Computed values

At the HSE06 hybrid DFT level, the B_Ga–Al_Ga pair in GaN (charge +1, spin 1/2, about Cs symmetry, nucleus: B with 3 N at 1.53 Å, part of the defect, 2.77 Å from the atom with the most spin) (remark: in a test radical the isotropic part was over 25% off the all-electron value) shows an a_iso(¹¹B) of 0.03 MHz and an A_dip(¹¹B) (A∥ = A_iso + 2A_dip) of 0.68 MHz.